Computed values

Task: estimate the r2SCAN result for an O atom (bonded to 2 Ga and 1 Zn; 2.71 Å from the defect) at an O vacancy holding two H (charge +2; as one H on metal and a hydroxyl; the missing O was bonded to 2 Ga and 1 Zn; nearest metals Ga at 1.7 Å, Ga at 1.9 Å, In at 4.0 Å, Ga at 4.0 Å and Zn at 4.2 Å) in reduced-density amorphous InGaZnO4 (ρ = 5.24 g cm⁻³) (remark: not checked against measurements; a learned potential made the glass; without the cell's charged background, about 0.2 eV higher per unit of positive charge; with the core hole its sign may differ).
Answer: initial-state O 1s core-level binding energy shift relative to the O average in the defect-free film 0.26 eV and initial-state contribution to the O 1s binding energy shift, referenced to the same atom with no defect present 0.15 eV

Task: estimate the PBEsol on HSE06 geometries result for the model's only O atom bonded to two Al, one In and one Zn in the amorphous Al2O3 in a stack of amorphous Al2O3 on amorphous InGaZnO4 (remark: atoms' shifts narrowly missed their lab check; one small model of the interface; the band offset between the layers probably has the wrong sign).
Answer: initial-state contribution to the O 1s binding-energy shift, measured from the mean line inside amorphous InGaZnO4 0.05 eV

Task: estimate the r2SCAN result for an O atom (bonded to 2 In and 1 Ga; 2.81 Å from the defect) at interstitial H (charge +1; as a hydroxyl; nearest metals Zn at 2.5 Å, In at 2.5 Å, In at 2.6 Å, Ga at 2.7 Å and In at 3.1 Å) in amorphous indium gallium zinc oxide with an atomic ratio of In:Ga:Zn = 2:1:1 (remark: not checked against measurements; a learned potential made the glass; without the cell's charged background, about 0.2 eV higher per unit of positive charge; with the core hole its sign may differ).
Answer: initial-state O 1s core-level binding energy shift relative to the O average in the defect-free film 0.22 eV and initial-state contribution to the O 1s binding energy shift, referenced to the same atom with no defect present -0.08 eV

Task: estimate the r2SCAN result for an O atom (bonded to 1 Ga and 3 Zn; 3.21 Å from the defect) at interstitial H (charge -1; as H on metal; nearest metals Zn at 1.7 Å, Zn at 1.7 Å, Ga at 2.6 Å, Zn at 2.7 Å and Ga at 3.0 Å) in amorphous indium gallium zinc oxide with an atomic ratio of In:Ga:Zn = 1:3:6 (remark: not checked against measurements; a learned potential made the glass; usually not the lowest form at this charge; without the cell's charged background, about 0.2 eV higher per unit of positive charge; with the core hole its sign may differ).
Answer: initial-state O 1s core-level binding energy shift relative to the O average in the defect-free film -0.04 eV and initial-state contribution to the O 1s binding energy shift, referenced to the same atom with no defect present -0.07 eV

Q: What does r2SCAN give for an O atom (bonded to 2 Ga and 1 Zn; 3.54 Å from the defect) at an O vacancy (charge +2; the missing O was bonded to 1 Ga and 2 Zn; nearest metals Zn at 2.1 Å, Ga at 2.5 Å, Zn at 2.5 Å, Ga at 2.6 Å and Ga at 3.7 Å) in amorphous gallium-zinc oxide (1:2 Ga:Zn) (remark: not checked against measurements; a learned potential made the glass; without the cell's charged background, about 0.2 eV higher per unit of positive charge; with the core hole its sign may differ)?
A: The initial-state O 1s core-level binding energy shift relative to the O average in the defect-free film is 0.19 eV and the initial-state contribution to the O 1s binding energy shift, referenced to the same atom with no defect present is -0.09 eV.

Task: estimate the r2SCAN result for an O atom (bonded to 4 In; to 3 In without the defect; 2.76 Å from the defect) at interstitial H (charge -1; as H on metal; nearest metals In at 1.8 Å, In at 2.2 Å, In at 2.5 Å, In at 3.0 Å and In at 3.2 Å) in amorphous In-Ga oxide (In:Ga = 2:1) (remark: not checked against measurements; a learned potential made the glass; usually not the lowest form at this charge; includes a lasting rearrangement of the glass; without the cell's charged background, about 0.2 eV higher per unit of positive charge; with the core hole its sign may differ).
Answer: initial-state O 1s core-level binding energy shift relative to the O average in the defect-free film -0.43 eV and initial-state contribution to the O 1s binding energy shift, referenced to the same atom with no defect present 0.14 eV

Task: estimate the r2SCAN result for an O atom (bonded to 3 Zn; 3.47 Å from the defect) at an O vacancy (charge 0; the missing O was bonded to 1 In and 3 Zn; nearest metals Zn at 1.7 Å, Zn at 1.8 Å, Zn at 2.1 Å, In at 2.2 Å and Zn at 2.9 Å) in amorphous indium-zinc oxide (1:5 In:Zn) (remark: not checked against measurements; a learned potential made the glass; it may ionize in a larger cell; with the core hole its sign may differ).
Answer: initial-state O 1s core-level binding energy shift relative to the O average in the defect-free film -0.57 eV and initial-state contribution to the O 1s binding energy shift, referenced to the same atom with no defect present -0.09 eV

Task: estimate the r2SCAN result for an O atom (bonded to 3 In; 2.73 Å from the defect) at interstitial H (charge -1; as a hydroxyl; nearest metals Zn at 2.3 Å, In at 2.4 Å, In at 2.7 Å, In at 2.8 Å and In at 3.0 Å) in amorphous In-Ga-Zn oxide (In:Ga:Zn = 3:1:2) (remark: not checked against measurements; a learned potential made the glass; metals trap two of the electrons, and in HSE06 such forms are almost never as stable as charge +1; includes a lasting rearrangement of the glass; without the cell's charged background, about 0.2 eV higher per unit of positive charge; with the core hole its sign may differ).
Answer: initial-state O 1s core-level binding energy shift relative to the O average in the defect-free film 0.07 eV and initial-state contribution to the O 1s binding energy shift, referenced to the same atom with no defect present 0.32 eV

Q: What does r2SCAN give for an O atom (bonded to 2 Ga and 1 Zn; 2.52 Å from the defect) at an O vacancy holding one H (charge +1; as H on metal; the missing O was bonded to 1 In, 1 Ga and 2 Zn; nearest metals Ga at 1.9 Å, Zn at 2.0 Å, In at 2.5 Å, Zn at 2.6 Å and Zn at 3.3 Å) in amorphous In-Ga-Zn oxide (In:Ga:Zn = 1:1:4) (remark: not checked against measurements; a learned potential made the glass; without the cell's charged background, about 0.2 eV higher per unit of positive charge; with the core hole its sign may differ)?
A: The initial-state O 1s core-level binding energy shift relative to the O average in the defect-free film is 0.20 eV and the initial-state contribution to the O 1s binding energy shift, referenced to the same atom with no defect present is 0.19 eV.

Q: What does r2SCAN give for an O atom (bonded to 3 Ga; 2.47 Å from the defect) at an O vacancy (charge 0; the missing O was bonded to 3 Ga; nearest metals Ga at 1.6 Å, Ga at 1.6 Å, Ga at 3.0 Å, Ga at 3.1 Å and Ga at 3.8 Å) in amorphous Ga2O3 (a-Ga2O3) (remark: not checked against measurements; a learned potential made the glass; with the core hole its sign may differ)?
A: The initial-state O 1s core-level binding energy shift relative to the O average in the defect-free film is 0.04 eV and the initial-state contribution to the O 1s binding energy shift, referenced to the same atom with no defect present is 0.01 eV.

Q: What does r2SCAN give for an O atom (neighbours In at 2.04 Å (which has 5 O), In at 2.12 Å (6 O), In at 2.13 Å (5 O); 2.6 Å from the defect) at an O vacancy (charge +2; the missing O was bonded to 4 In; nearest metals In at 2.3 Å, In at 2.5 Å, In at 2.5 Å, In at 2.6 Å and In at 3.1 Å) in amorphous In2O3 (a-In2O3) (remark: not checked against measurements; a learned potential made the glass; without the cell's charged background, about 0.2 eV higher per unit of positive charge; with the core hole its sign may differ)?
A: The initial-state O 1s core-level binding energy shift relative to the O average in the defect-free film is 0.01 eV and the initial-state contribution to the O 1s binding energy shift, referenced to the same atom with no defect present is 0.59 eV.

Task: estimate the r2SCAN result for an O atom (neighbours Zn at 1.90 Å (which has 4 O), Zn at 2.17 Å (5 O), In at 2.20 Å (4 O), In at 2.34 Å (6 O); 2.48 Å from the defect) at interstitial H (charge -1; as H on metal; nearest metals Zn at 1.8 Å, In at 1.9 Å, Zn at 2.9 Å, Ga at 3.0 Å and Zn at 3.2 Å) in amorphous indium gallium zinc oxide with an atomic ratio of In:Ga:Zn = 1:1:2 (remark: not checked against measurements; a learned potential made the glass; usually not the lowest form at this charge; without the cell's charged background, about 0.2 eV higher per unit of positive charge; with the core hole its sign may differ).
Answer: initial-state O 1s core-level binding energy shift relative to the O average in the defect-free film -0.46 eV and initial-state contribution to the O 1s binding energy shift, referenced to the same atom with no defect present -0.34 eV